Computed values

HSE06+D3(BJ) predicts that the point defect Ge_Al in aluminum nitride (under -0.5% of biaxial strain in the (0001) plane, 1 in 18) (remark: doubtful) has a net spin magnetisation per cell of 0.991 μ_B.
SCAN gives tetragonal SrNbO3 (space group No. 127) (remark: doubtful: it includes the strain energy of another functional's geometry) an E_form of -3.16 eV atom⁻¹.